Computed values

| Formula | Symmetry | System | Method | Remark | Result |
|---|---|---|---|---|---|
| B3Al3As2Sb4 | P3m1 | - | r2SCAN+D4 | doubtful: it includes the strain energy of another functional's geometry | formation energy 0.3 eV/atom |
| Fe3RhPt2 | P3m1, trigonal | on the lattice of Ru3RhPt2 | HSE | - | magnetic moment 1.9 μB/atom |
| CuIn2SbSe2 | I-4m2 | on the lattice of CuIn2AsSe2 | r²SCAN | - | bulk modulus 76 GPa |
| As2OS2 | P4/nmm, tetragonal | - | HISS | doubtful: the gap is so narrow that the bands may be inverted | electron effective mass 0.03 m_e |
| W4AuGeC2 | P-6m2, hexagonal | - | HSE | - | density of states within about 0.2 eV of the Fermi level 0.410 states/eV per atom; shear modulus (Hill average) 92.85 GPa; Young's modulus (Hill average) 249.1 GPa; elastic constant C11 384.5 GPa; elastic constant C12 164.7 GPa; elastic constant C13 224.1 GPa |
| ordered Sn0.5Ge0.5S0.5Se1.5 | P21/m, monoclinic | - | PET-OMAD-S+D3(BJ) (machine-learned potential) | doubtful: it relaxed to a cell whose proportions differ from the given one's by over 8% | formation energy -0.3 eV/atom |
| Fe8Pt6CoPd | P-1, triclinic | - | EAM (force field) | - | volume 13 Å³/atom |
| K3SbO4 | P-43n | -4.5% biaxial strain in the (001) plane, other dimensions held | HSE | - | mean distance to the nearest neighbour 2.138 Å; shortest distance from K to its first shell of neighbours 2.569 Å; longest distance from K to its first shell of neighbours 2.652 Å |
| Ti3Sn | Pm-3m, cubic | - | PET-OMat-S (machine-learned potential) | - | bulk modulus 95 GPa |
| BaSc4O7 | Pmmn, orthorhombic | - | SevenNet-l3i5 (machine-learned potential) | without LO-TO splitting | highest zone-center phonon 675 cm-1 |
| MgSc3O | Pm-3m, cubic | - | optB88-vdW | - | density of states within about 0.2 eV of the Fermi level 0.555 states/eV per atom |
| SrPbZn2Cl8 | I-4, tetragonal | - | r²SCAN | - | onset of strong absorption (10 per μm) 4.943 eV; reflectance at 589 nm 10.50 %; refractive index at 589 nm 1.959; extinction coefficient at 589 nm 0.000; refractive index at 193 nm 1.747; extinction coefficient at 193 nm 0.995 |
| MoO3 | P63, hexagonal | - | LDA | - | electron effective mass 1.16 m_e |
| MnPtAl | P63/mmc, hexagonal | - | GGA-PBEsol | - | formation energy -0.6 eV/atom |
| Ge3Si4C3 | R3m, rhombohedral | at 4.5 GPa | GFN1-xTB (tight binding) | - | density of states within about 0.2 eV of the Fermi level 0.130 states/eV per atom |
| BeMg2Te3 | Cmc21, orthorhombic | - | LDA | - | calculated band gap 2.6 eV |
| Sc2W2BC2 | P1, triclinic | +1.6% biaxial strain in the (001) plane | HSE03 | - | density of states within about 0.4 eV of the Fermi level 0.360 states/eV per atom |
| Zr3CO | R-3, rhombohedral | - | SevenNet-0 (machine-learned potential) | - | bulk modulus 152 GPa |
| MnFeGe | Pmmn | at 2 GPa | PBEsol+DMFT | - | calculated band gap 0.0 eV |
| TaTiPtSe6 | Cm | at 0.5 GPa | HSE | - | density of states within about 0.2 eV of the Fermi level 0.281 states/eV per atom |
| CsCl-type CoSi | - | -0.8% uniaxial strain along [001] | WC | - | calculated band gap 0.0 eV |
| ordered Sb3Te0.5Se1.5 | Pm, monoclinic | - | CHGNet 0.3.0 (machine-learned potential) | - | volume 31 Å³/atom |
| SnPt2S3Se3 | P3m1 | -2.4% biaxial strain in the (0001) plane | HSE06+D3 | - | volume 21 Å³/atom |
| TaCoAl5 | P4/mmm | on the lattice of HfCoAl5 | GGA-PBEsol | - | density of states within about 0.2 eV of the Fermi level 0.515 states/eV per atom |